Simulation summary

Compound  Case  Theory  Remark  Result
amorphous Al2O3 film on a β-Ga2O3(-201) substrate  O atom (bonded to 3 Al at 1.76 to 1.84 Å; 2.2 Å from the defect's centre; 2.8 Å into the amorphous Al2O3 from the interface) at an O vacancy (charge +2; 4.4 Å into the amorphous Al2O3 from the interface) in a stack  r²SCAN ΔSCF on HSE06 geometries  atoms' shifts narrowly missed their lab check; one small model of the interface; the glass has partly ordered; includes this model's interface dipole  core-level O 1s binding-energy shift (relative to the mean line inside the β-Ga2O3 without the defect) 2.66 eV
HfO2/SiO2 on Si(110)  O atom (bonded to 4 Hf at 2.15 to 2.27 Å; 2.5 Å from the defect's centre; 1.3 Å into the amorphous HfO2 from the SiO2/HfO2 interface nearest the channel's upper face) at an O vacancy (charge 0; 1.0 Å into the amorphous SiO2 from the SiO2/HfO2 interface nearest the channel's upper face) in a stack  PBEsol ΔSCF on HSE06 geometries  atoms' shifts narrowly missed their lab check; one small model of the interface; includes this model's interface dipole  core-level O 1s binding-energy shift (relative to the mean line inside the amorphous SiO2 on the channel's upper face without the defect) -1.07 eV; initial-state part of the O 1s shift (relative to the mean line inside the amorphous SiO2 on the channel's upper face without the defect) 0.14 eV; final-state (screening) part of the O 1s shift (relative to the mean line inside the amorphous SiO2 on the channel's upper face without the defect) -1.21 eV